Calculated properties

Calculations on Pd at the (10-11)[1-210] symmetric tilt grain boundary in hcp Ru (substituting for Ru 1.9 Å from the boundary plane, one solute atom per 0.66 nm²) with r2SCAN meta-GGA (remark: this method missed its lab check) yield a solute binding energy relative to a substitutional site in bulk Ru, negative if bound of -0.13 eV.